{"formula": "Fe2 Mn1 O24 P6 Ti3", "sg": "P1, No. 1", "xc": "r²SCAN+U", "density-of-states mass of conduction electrons [m0]": 13, "conduction-band effective DOS at room temperature [per cm³]": 1.1e+21, "splitting between the lowest CB and the next like-spin CB [eV]": 0.00, "m*_DOS,h [m0]": 15, "valence band effective density of states Nv at room temperature [per cm³]": 1.5e+21, "ΔE to next VB (same spin) [eV]": 0.08}
{"formula": "La5Pb3As", "sg": "P63/mcm", "xc": "DFT-r2SCAN", "mean net atomic charge of La from Bader analysis [e]": 1.41, "mean net atomic charge of Pb from Bader analysis [e]": -1.80, "mean net atomic charge of As from Bader analysis [e]": -1.64}
{"formula": "ordered Hg0.5Cd0.5InI2", "sg": "C2/m, No. 12", "xc": "r²SCAN+rVV10", "mean net atomic charge of Hg from Bader analysis [e]": -0.09, "mean net atomic charge of Cd from Bader analysis [e]": 0.89, "mean net atomic charge of In from Bader analysis [e]": 0.65, "mean net atomic charge of I from Bader analysis [e]": -0.53}
{"formula": "At3 Br4 Rb8", "sg": "C2/m, No. 12", "xc": "r²SCAN+rVV10", "volume [Å³ per atom]": 49.1}
{"formula": "Ta3MoSe2S6", "sg": "Imm2", "xc": "DFT-HSE06", "computed direct band gap [eV]": 0.36}
{"formula": "Sb2OS2", "sg": "Cmc21", "xc": "r²SCAN+rVV10", "m*_DOS,h [m0]": 0.60, "valence band effective density of states Nv at room temperature [per cm³]": 1.2e+19, "splitting of the top two valence bands [eV]": 0.51}
{"formula": "ordered Mg0.5Hg0.5S", "sg": "P-4m2, No. 115", "xc": "DFT-HSE06", "computed direct band gap [eV]": 2.08, "computed E_gap with SO coupling [eV]": 2.07, "computed minimum vertical band gap in the presence of SOC [eV]": 2.07}
{"formula": "Bi1 I6 K1 Mg1", "sg": "P312, No. 149", "xc": "r²SCAN+rVV10", "effective hole mass parallel to the ab plane [m0]": 4.0, "hole effective mass along c [m0]": 4.4}
{"formula": "Ni5Pt", "sg": "Cmmm", "xc": "DFT-r2SCAN", "magnitude of ms(Ni) with SOC [μ_B]": 0.85, "magnitude of ms(Pt) with SOC [μ_B]": 0.34, "net spin magnetisation including spin-orbit coupling [μB per formula unit]": 4.25}
{"formula": "K3Mg2VF9", "sg": "P-3m1", "xc": "r²SCAN+U shifted to the HSE06 gap", "lowest photon energy with direct absorption coefficient α_dir ≥ 1 μm⁻¹ [eV]": 7.38, "computed absorption edge offset above Eg [eV]": 3.29, "lowest photon energy with direct absorption coefficient α_dir ≥ 10 μm⁻¹ [eV]": 9.50, "direct optical absorption coefficient α at λ = 589 nm [per μm]": 0.00, "photovoltaic efficiency limit of a 0.5 μm film from direct optical transitions [%]": 0.0}
{"formula": "Ca1 O4 Rb6", "sg": "P63mc, No. 186", "xc": "DFT-r2SCAN", "average electron effective mass [m0]": 0.55}
{"formula": "Cu1 Ga1 Ir1 Ti1", "sg": "F-43m, No. 216", "xc": "DFT-r2SCAN", "gallium 4s occupation number per atom": 1.2, "occupied Ga 4s band centre relative to EF [eV]": -7.71, "gallium 4p occupation number per atom": 2.7, "occupied Ga 4p band centre relative to EF [eV]": -3.92}
{"formula": "Co1 P1 Zr1", "sg": "P21/m, No. 11", "xc": "DFT-r2SCAN", "Zr 4d projected DOS at the Fermi level (states/eV per Zr atom)": 0.39, "Co 3d projected DOS at the Fermi level (states/eV per Co atom)": 0.53, "P 3p projected DOS at the Fermi level (states/eV per P atom)": 0.075}
{"formula": "Ag1 Sr4 Zn3", "sg": "Pmm2, No. 25", "xc": "DFT-r2SCAN", "lightness in the CIE L*a*b* color space": 85, "a* value": -3, "b*": 9, "chroma C*": 10}
{"formula": "La12YAl3", "sg": "P4/mmm", "xc": "DFT-r2SCAN", "shear modulus G [GPa]": 20.1, "elastic modulus [GPa]": 50.5, "Poisson coefficient": 0.26, "mass density [g/cm^3]": 5.90, "bulk modulus (K) [GPa]": 35.0, "universal anisotropy index (5G_V/GR + KV/KR − 6)": 0.31}
{"formula": "Fe1 Si1 V2", "sg": "Ama2, No. 40", "xc": "DFT-r2SCAN", "closest V–Fe contact distance [Å]": 2.27, "minimum V–V interatomic distance [Å]": 2.27, "closest Fe–Si contact distance [Å]": 2.53}